{"compound": "Y-Ru-Rh-Ga compound YRu2RhGa4", "space_group": "R-3m", "method": "DFT-r2SCAN", "4s-projected electron count per Ga site in the occupied bands": 1.0, "Ga 4s-band center vs. E_F (occupied states) [eV]": -7.13, "4p-projected electron count per Ga site in the occupied bands": 2.0, "Ga 4p-band center vs. E_F (occupied states) [eV]": -3.58}
{"compound": "SbAs", "space_group": "R-3m", "method": "r²SCAN+rVV10", "5s-projected electron count per Sb site in the occupied bands": 1.8, "Sb 5s-band center vs. E_F (occupied states) [eV]": -9.60, "5p-projected electron count per Sb site in the occupied bands": 3.0, "Sb 5p-band center vs. E_F (occupied states) [eV]": -3.94, "4s-projected electron count per As site in the occupied bands": 1.8, "As 4s-band center vs. E_F (occupied states) [eV]": -11.13}
{"compound": "Na2I3Br6", "space_group": "C2/c", "method": "r²SCAN+rVV10", "5p-projected electron count per I site in the occupied bands": 4.7, "I 5p-band center vs. E_F (occupied states) [eV]": -2.25, "4p-projected electron count per Br site in the occupied bands": 5.4, "Br 4p-band center vs. E_F (occupied states) [eV]": -2.19}
{"compound": "Sr2Au4In3Bi", "space_group": "P-4m2", "method": "DFT-r2SCAN", "6s-projected electron count per Bi site in the occupied bands": 1.8, "Bi 6s-band center vs. E_F (occupied states) [eV]": -11.01, "6p-projected electron count per Bi site in the occupied bands": 3.5, "Bi 6p-band center vs. E_F (occupied states) [eV]": -3.19}
{"compound": "lanthanum rhodium telluride La6Rh3Te", "space_group": "P21/m", "method": "DFT-r2SCAN", "5s-projected electron count per Te site in the occupied bands": 1.7, "Te 5s-band center vs. E_F (occupied states) [eV]": -11.92, "5p-projected electron count per Te site in the occupied bands": 4.5, "Te 5p-band center vs. E_F (occupied states) [eV]": -3.67}
{"compound": "CuC10N2H8Br4", "space_group": "P-1", "method": "r²SCAN+rVV10", "2p-projected electron count per N site in the occupied bands": 3.5, "occupied N 2p band center relative to the valence band maximum [eV]": -5.88, "1s-projected electron count per H site in the occupied bands": 0.7, "occupied H 1s band center relative to the valence band maximum [eV]": -6.62, "3d-projected electron count per Cu site in the occupied bands": 9.4, "occupied Cu 3d band center relative to the valence band maximum [eV]": -2.52}
{"compound": "CoTeSe2", "space_group": "C2/m", "method": "DFT-r2SCAN", "3d-projected electron count per Co site in the occupied bands": 7.8, "Co 3d-band center vs. E_F (occupied states) [eV]": -2.10, "5s-projected electron count per Te site in the occupied bands": 2.0, "Te 5s-band center vs. E_F (occupied states) [eV]": -11.19, "5p-projected electron count per Te site in the occupied bands": 3.9, "Te 5p-band center vs. E_F (occupied states) [eV]": -2.94}
{"compound": "strontium zirconium palladium arsenide Sr2ZrPd3As4", "space_group": "P-4m2", "method": "DFT-r2SCAN", "4p-projected electron count per As site in the occupied bands": 3.9, "As 4p-band center vs. E_F (occupied states) [eV]": -3.69}
{"compound": "Sr2Au3In", "space_group": "Fmmm", "method": "DFT-r2SCAN", "5d-projected electron count per Au site in the occupied bands": 9.8, "Au 5d-band center vs. E_F (occupied states) [eV]": -4.42, "5s-projected electron count per In site in the occupied bands": 1.6, "In 5s-band center vs. E_F (occupied states) [eV]": -5.53, "5p-projected electron count per In site in the occupied bands": 2.7, "In 5p-band center vs. E_F (occupied states) [eV]": -2.17}
{"compound": "Sc6TaO12", "space_group": "R-3", "method": "DFT-r2SCAN", "3d-projected electron count per Sc site in the occupied bands": 1.2, "Sc 3d-band center vs. E_F (occupied states) [eV]": -2.33, "5d-projected electron count per Ta site in the occupied bands": 2.3, "Ta 5d-band center vs. E_F (occupied states) [eV]": -3.58, "2p-projected electron count per O site in the occupied bands": 4.9, "O 2p-band center vs. E_F (occupied states) [eV]": -1.88}
{"compound": "Au4InSn2Bi", "space_group": "I4/mmm", "method": "DFT-r2SCAN", "5s-projected electron count per Sn site in the occupied bands": 1.7, "Sn 5s-band center vs. E_F (occupied states) [eV]": -6.97, "5p-projected electron count per Sn site in the occupied bands": 2.5, "Sn 5p-band center vs. E_F (occupied states) [eV]": -3.35, "6s-projected electron count per Bi site in the occupied bands": 1.9, "Bi 6s-band center vs. E_F (occupied states) [eV]": -11.02}
{"compound": "strontium palladium oxide Sr2PdO4", "space_group": "I4/mmm", "method": "DFT-r2SCAN", "4d-projected electron count per Pd site in the occupied bands": 7.8, "Pd 4d-band center vs. E_F (occupied states) [eV]": -3.89, "2p-projected electron count per O site in the occupied bands": 5.1, "O 2p-band center vs. E_F (occupied states) [eV]": -2.04}
{"compound": "LaCrN3", "space_group": "C2/c", "method": "DFT-r2SCAN", "5d-projected electron count per La site in the occupied bands": 1.3, "occupied La 5d band center relative to the valence band maximum [eV]": -2.45, "4f-projected electron count per La site in the occupied bands": 0.2, "occupied La 4f band center relative to the valence band maximum [eV]": -1.39, "3d-projected electron count per Cr site in the occupied bands": 4.2, "occupied Cr 3d band center relative to the valence band maximum [eV]": -3.27}
{"compound": "Ba-Ag-In-Sn compound BaAgIn2Sn", "space_group": "I4mm", "method": "DFT-r2SCAN", "5p-projected electron count per Ba site in the occupied bands": 6.0, "Ba 5p-band center vs. E_F (occupied states) [eV]": -14.06, "4d-projected electron count per Ag site in the occupied bands": 9.8, "Ag 4d-band center vs. E_F (occupied states) [eV]": -5.16, "5s-projected electron count per In site in the occupied bands": 1.3, "In 5s-band center vs. E_F (occupied states) [eV]": -5.19}
{"compound": "rubidium gallium sulfide Rb4Ga2S5", "space_group": "P-1", "method": "r²SCAN+rVV10", "4p-projected electron count per Rb site in the occupied bands": 6.0, "occupied Rb 4p band center relative to the valence band maximum [eV]": -10.18, "4s-projected electron count per Ga site in the occupied bands": 0.9, "occupied Ga 4s band center relative to the valence band maximum [eV]": -6.94, "4p-projected electron count per Ga site in the occupied bands": 1.7, "3p-projected electron count per S site in the occupied bands": 5.0}
{"compound": "Zr-Cu-Zn compound Zr3CuZn8", "space_group": "R3m", "method": "DFT-r2SCAN", "4d-projected electron count per Zr site in the occupied bands": 3.6, "Zr 4d-band center vs. E_F (occupied states) [eV]": -1.85, "3d-projected electron count per Cu site in the occupied bands": 9.8, "Cu 3d-band center vs. E_F (occupied states) [eV]": -3.13, "3d-projected electron count per Zn site in the occupied bands": 9.9, "Zn 3d-band center vs. E_F (occupied states) [eV]": -7.66}
{"compound": "Sr-Ca-Pt compound SrCa3Pt2", "space_group": "Pmc21", "method": "DFT-r2SCAN", "5d-projected electron count per Pt site in the occupied bands": 9.5, "Pt 5d-band center vs. E_F (occupied states) [eV]": -2.98}
{"compound": "Cu4Au3Ga2", "space_group": "C2/m", "method": "DFT-r2SCAN", "3d-projected electron count per Cu site in the occupied bands": 9.8, "Cu 3d-band center vs. E_F (occupied states) [eV]": -2.96, "5d-projected electron count per Au site in the occupied bands": 9.7, "Au 5d-band center vs. E_F (occupied states) [eV]": -5.24, "4s-projected electron count per Ga site in the occupied bands": 1.3, "Ga 4s-band center vs. E_F (occupied states) [eV]": -7.22}
{"compound": "calcium zinc tungsten nitride CaZn2WN4", "space_group": "Pmn21", "method": "DFT-r2SCAN", "3d-projected electron count per Zn site in the occupied bands": 10, "occupied Zn 3d band center relative to the valence band maximum [eV]": -5.63, "5d-projected electron count per W site in the occupied bands": 3.6, "occupied W 5d band center relative to the valence band maximum [eV]": -3.68, "2p-projected electron count per N site in the occupied bands": 4.5, "occupied N 2p band center relative to the valence band maximum [eV]": -2.53}
{"compound": "cerium gallium germanide Ce5Ga2Ge", "space_group": "I4/mcm", "method": "DFT-r2SCAN", "5d-projected electron count per Ce site in the occupied bands": 2.3, "Ce 5d-band center vs. E_F (occupied states) [eV]": -1.53, "4f-projected electron count per Ce site in the occupied bands": 1.1, "Ce 4f-band center vs. E_F (occupied states) [eV]": -0.40, "4s-projected electron count per Ga site in the occupied bands": 1.1, "Ga 4s-band center vs. E_F (occupied states) [eV]": -5.90}
{"compound": "La2Al3Sn3", "space_group": "Pmmm", "method": "DFT-r2SCAN", "5s-projected electron count per Sn site in the occupied bands": 1.4, "Sn 5s-band center vs. E_F (occupied states) [eV]": -7.12, "5p-projected electron count per Sn site in the occupied bands": 2.5, "Sn 5p-band center vs. E_F (occupied states) [eV]": -2.72}
{"compound": "ZnIBr2", "space_group": "P1", "method": "r²SCAN+rVV10", "3d-projected electron count per Zn site in the occupied bands": 10, "occupied Zn 3d band center relative to the valence band maximum [eV]": -6.16, "5p-projected electron count per I site in the occupied bands": 5.0, "occupied I 5p band center relative to the valence band maximum [eV]": -1.61, "4p-projected electron count per Br site in the occupied bands": 5.6, "occupied Br 4p band center relative to the valence band maximum [eV]": -2.19}
{"compound": "Nb3CTe3", "space_group": "P21/m", "method": "DFT-r2SCAN", "4d-projected electron count per Nb site in the occupied bands": 4.2, "Nb 4d-band center vs. E_F (occupied states) [eV]": -3.04, "2p-projected electron count per C site in the occupied bands": 3.2, "C 2p-band center vs. E_F (occupied states) [eV]": -4.56, "5s-projected electron count per Te site in the occupied bands": 1.8, "Te 5s-band center vs. E_F (occupied states) [eV]": -11.66}
{"compound": "lithium silver fluoride LiAg4F5", "space_group": "I4", "method": "DFT-r2SCAN", "4d-projected electron count per Ag site in the occupied bands": 9.9, "occupied Ag 4d band center relative to the valence band maximum [eV]": -1.52, "2p-projected electron count per F site in the occupied bands": 5.7, "occupied F 2p band center relative to the valence band maximum [eV]": -3.37}